| compound | space group | system | theory | remark | result |
|---|---|---|---|---|---|
| clean (111) surface of iridium | - | Cl atom (in Cl4Mo; bonded to Mo, and to Ir of the surface; one of 3 alike) of the adsorbed product of the step MoCl5 → MoCl4* + Cl*, at a coverage of 0.98/nm² | r²SCAN ΔSCF on r²SCAN+rVV10 geometries | its lab check passed, but had no case like this; the product may have lower forms | Cl 2p3/2 binding energy (referenced to the Fermi level, calibrated to one measured line) 198.33 eV |
| amorphous mixed oxide of indium, gallium and zinc in the atomic proportions 3:2:1 | - | O atom (neighbours Ga at 2.02 Å (which has 5 O), In at 2.09 Å (5 O), In at 2.12 Å (4 O), In at 2.35 Å (6 O)), pristine, quenched model 5 | DFT-r2SCAN | not checked against measurements; a learned potential made the glass | initial-state O 1s core-level shift (CLS) from the mean O binding energy in the defect-free film -0.08 eV |
| otherwise H-terminated Ge(001)-(2×1) | - | reaction SiH3Cl(g) → SiH2Cl* + H* (dissociative adsorption; SiH2Cl goes to the Ge atom and H to the Sn atom) at the two atoms of one dimer (bare Ge and bare Sn), surface supercell of 2.56 nm² | HSE06-D3(BJ)//r²SCAN+rVV10 with a ωB97M-V cluster correction | not checked against measurements | adsorption energy of the reactant before it reacts (negative values mean binding) -0.60 eV; reaction energy with the separated reactants as the zero of energy, to the product -1.52 eV |
| 7.5 HBr nm⁻² on initially bare 4H-SiC(11-20) | - | cell area 1.07 nm² | rev-vdW-DF2//r²SCAN+rVV10 | r2SCAN+rVV10 missed its lab check on level shifts | change in vacuum level on surface modification, aligned to the potential in the slab interior 0.25 eV |
| NiCl2(10-14) with one added NiCl2 unit | - | reaction Ni* + TMEDA(g) → Ni(TMEDA)* (TMEDA = tetramethylethylenediamine) at the added Ni atom (originally bonded to 4 Cl), cell area 1.44 nm² | HSE06-D3(BJ)//r²SCAN+rVV10 | not checked against measurements | reaction energy of ligand uptake -2.72 eV |
| amorphous InGaZnO4 | - | Zn atom (bonded to 4 O; 3.84 Å from the defect) at an O vacancy (charge +2; the missing O was bonded to 1 In, 1 Ga and 2 Zn; nearest metals Zn at 2.2 Å, Zn at 2.4 Å, Ga at 2.5 Å, In at 2.6 Å and Ga at 3.5 Å) | HSE06 on r²SCAN geometries | such values missed their lab check; a learned potential made the glass | ⁶⁷Zn NQCC (C_Q) -22.0 MHz |
| tetragonal P42/nmc phase of Hf0.5Zr0.5O2 with sulfur on 6.25% of the anion sites | - | zero external stress, random alloy modelled by one Hf16Zr16O60S4 SQS | DFT-r2SCAN | the same calculation in r2SCAN+rVV10 missed its lab check; the tetragonal cell is distorted, and is tetragonal only on average | total energy relative to the ferroelectric orthorhombic phase (Pca21) 43.1 meV per formula unit |
| HfN | Fm-3m | K migration by the vacancy mechanism, on Hf's site, paired with a vacancy of Hf | optB86b-vdW on r²SCAN geometries | not checked against measurements; activation energies built on it missed their lab check | E_m (3D) 4.46 eV; highest saddle-point energy for solute jumps, relative to the most stable solute–vacancy pair 2.86 eV |